Computed values

With DFT-HSE06, we obtain for GeSi3 [P-6m2, No. 187] ((0001) biaxial strain, ε = -1%) a calculated Eg (direct) of 1.621 eV.